Calculated properties

Compound & Space group & Case & Functional & Electron effective mass [electron masses] \\
\hline
Be$_4$SiAs$_2$Se$_3$ & I$\bar{4}$m2, No. 119 & - & HSE06 with spin-orbit coupling where it matters, over all directions & 0.34 \\
MgCdZn$_2$Te$_4$ & R3m, No. 160 & carriers: both & HSE06 with spin-orbit coupling where it matters, over all directions & 0.13 \\
Cs2Pd3PtSe6 & R-3m & - & r2SCAN+rVV10, without spin-orbit coupling, over all directions & 0.63 \\
ZnBe$_2$Te$_3$ & P6$_3$mc, No. 186 & - & HSE06 with spin-orbit coupling where it matters, over all directions & 0.47 \\
NaBiSe$_2$ & C2/c, No. 15 & - & r2SCAN+rVV10, without spin-orbit coupling, over all directions & 0.27 \\
Bi$_2$(SeO$_3$)$_2$(SeO$_4$) & C2/c, No. 15 & - & r2SCAN & 1.35 \\
HfSe$_2$S & P2$_1$/m, No. 11 & - & r2SCAN+rVV10, without spin-orbit coupling & 0.31 \\
Li$_2$HgSiO$_4$ & I$\bar{4}$2m, No. 121 & - & HSE06 with spin-orbit coupling where it matters & 0.38 \\